Computed values

Q: What does rev-vdW-DF2 give for Ir(100) with adsorbed CH2CCH(CH2)O (remark: this method missed its lab check)?
A: The E_form (ref. CH4(g), H2O(g), H2(g)) is 3.16 eV.